Calculated properties

formula  space group  functional  remark  highest zone-center phonon frequency [cm⁻¹]
tetragonal CSi$_7$  P-4m2  DFT-PBEsol  without LO-TO splitting  568